Calculated properties

Al1 Ga5 In1 [P4/mmm, #123] | r²SCAN | unscreened free-electron (Drude) plasma energy 8.94 eV | minimum principal-axis bare plasma energy ħω_p,min 7.97 eV | lowest plasmon energy 13.31 eV | −ε′/ε″ (633 nm) 1.8 | percentage of solar radiation absorbed by an opaque slab 13 % | daylight transmission at 10 nm thickness 9 %